With SCAN+rVV10, we obtain for a sheet of Hf2TiS5Se (Cm) (1 layer) a calculated bandgap energy of 0.77 eV.
Calculations on TiNbV (P4/nmm, #129) with DFT-HSE06 yield a calculated bandgap energy of 0.00 eV.
Calculations on the (010) surface of Y2Ni2Sn (Immm) (11.1 Å film) with v2-sregTM yield a calculated bandgap energy of 0.00 eV.
Calculations on NiPdTl12 (I4/mmm, #139) with DFT (LDA) yield a calculated bandgap energy of 0.00 eV.
Calculations on K2HgTe2 (C2/m, #12) with HISS yield a calculated bandgap energy of 2.56 eV.
With r2SCAN+SOC, we obtain for WRu4Al3 (I4/mmm, #139) a calculated bandgap energy of 0.00 eV.
With HSE12s, we obtain for the (110) surface of magnesium boronitride (Mg3BN3) (P4/mmm, #123) (4.4-Å-thick slab) a calculated bandgap energy of 2.03 eV.
Calculations on the (11-20) surface of CoNi2Cu (R-3m, #166) (6.2-Å-thick slab) with DFT-PBEsol yield a calculated bandgap energy of 0.00 eV.